We ran EV93 on a (110)-oriented FeMn₂Ni₂Pt surface in P4mm (d_slab = 7.7 Å) and found that its workfunction is 3.97 eV.
When a (001)-oriented GeNiV surface in P2₁/m (d_slab = 6.7 Å) is calculated with BLYP, the workfunction is 4.21 eV.
We ran PBEsol on the (11-20) surface of NiAgF2 in R-3m (7.3 Å film) and found that its workfunction is 4.54 eV.
When the (100) surface of NbCu2 in I4/mmm (8.1 Å film) is calculated with r2SCAN+SOC, the workfunction is 4.28 eV.